First-principles data

Crystal	System	Method	Remark	ZPE-uncorrected reaction energy (electronic energies only) [eV]	Reaction Gibbs energy at 200 °C with all gaseous species at partial pressures of 1 bar [eV]	Reaction Gibbs energy at 300 °C with all gaseous species at partial pressures of 1 bar [eV]	Reaction Gibbs energy at 400 °C with all gaseous species at partial pressures of 1 bar [eV]
reaction Mo((CH3)3CN)2(N(CH3)2)2(g) + 6 N2H4(g) → Mo(s) + 12 HCN(g) + 21 H2(g) + 2 N2(g)	-	optB88-vdW//rev-vdW-DF2	this method missed its lab check, putting depositions too far uphill	18.83	-4.75	-8.53	-12.37
reaction Rh(C2H4)2Cp(g) + 25/2 N2O(g) → Rh(s) + 2 C2H4(g) + 5 CO2(g) + 25/2 N2(g) + 5/2 H2O(g)	-	rev-vdW-DF2	this method missed its lab check, putting depositions too far uphill	-29.55	-36.27	-37.54	-38.84
reaction Ta(CH3)3Cl2(g) + 2 SiH3N(CH3)2(g) → TaSi2(s) + 2 CH3NCH2(g) + 3/2 H2(g) + 3 CH4(g) + 2 HCl(g)	-	r2SCAN+rVV10//rev-vdW-DF2	this method missed its lab check, putting depositions too far uphill	0.68	-2.54	-3.17	-3.79
the reaction Ni(CO)4(g) + Si2H6(g) → NiSi2(s) + 4 CO(g) + 3 H2(g)	-	rev-vdW-DF2	this method missed its lab check, putting depositions too far uphill	1.30	-1.85	-2.44	-3.03
reaction Ti(CH3)Cl3(g) + 7/4 Si2H6(g) → TiSi2(s) + 3/2 SiCl2(g) + 19/4 H2(g) + CH4(g)	-	rev-vdW-DF2	this method missed its lab check, putting depositions too far uphill	0.36	-2.06	-2.53	-3.00
reaction Ir(acac)3(g) + 9 NH3(g) → Ir(s) + 9 HCN(g) + 6 CO(g) + 39/2 H2(g)	acac: acetylacetonate	RPBE//rev-vdW-DF2	this method missed its lab check, putting depositions too far uphill	24.90	3.79	0.41	-3.01
reaction Ru(C2H5)Cp(CO)2(g) + 16 H2O(g) → Ru(s) + 9 CO2(g) + 21 H2(g)	-	rev-vdW-DF2	this method missed its lab check, putting depositions too far uphill	6.65	-3.50	-4.85	-6.25